Computed values

HSE gives a (010)-oriented surface of Ta<sub>3</sub>MoAs<sub>3</sub>P in Cm, #8 (film 8.4 angstroms in thickness) a work function of 4.8 eV.
vdW-DF2 gives BaCa<sub>2</sub>P<sub>2</sub> in P-3m1, #164 a calculated smallest direct gap of 1.526 eV.
r²SCAN gives Mn<sub>2</sub>Pt<sub>9</sub>Pd in P4/mmm, #123 a density of states within about 0.4 eV of the Fermi level of 0.893 states/eV per atom, a spin polarisation near the Fermi level of 8.75 % and a largest spin moment on one atom of 4.168 μB.
GGA-PBEsol gives the (10-10) surface of Y2PtAs2 in P63mc (14.7 Å film) a work function of 3.4 eV.
r²SCAN gives a (010)-oriented surface of Mg<sub>2</sub>Ir<sub>2</sub>Al in Immm, #71 (film 8.3 angstroms in thickness) a mean distance to the nearest neighbour of 2.512 Å, a distance between the film's outermost nuclei of 7.705 Å and a shortest distance between two atoms of 2.348 Å.
r²SCAN predicts that Ba<sub>Rb</sub> in Rb<sub>2</sub>PdH<sub>6</sub> in Fm-3m, #225 (substitution level 1/8) has a lattice constant a of 8.425 Å, a mean distance from the doped site to its 12 nearest neighbours of 2.896 Å and a change in volume per atom of -3.513 %.
HSE03 gives a (010) thin film of TiRh<sub>2</sub> (t ≈ 12 Å, outermost Ti atoms replaced with Ta) a work function of 4.9 eV.
PBEsol+DMFT gives neutral Co<sub>Pt</sub> in CoPtNi<sub>2</sub>Al<sub>4</sub> in I4/mmm, #139 (32 atoms per supercell) a largest lasting moment of a d shell in the paramagnet of 0.492 μB and a largest instantaneous moment of a d shell of 1.387 μB.